amorphous Hf0.8Pr0.2O1.9 on GaN
functional: r²SCAN with hybrid band edges
remark: a learned potential made the glass; this method failed a lab check: barrier for electrons; 4f levels left out
electron barrier: 1.887 eV

YCu₅(101̄0) contact on MgSiN₂(120)
functional: r²SCAN+rVV10 with HSE06 band edges
remark: this method failed a lab check: a barrier's change between two metals on one substrate
electron barrier: 2.80 eV
hole barrier: 2.78 eV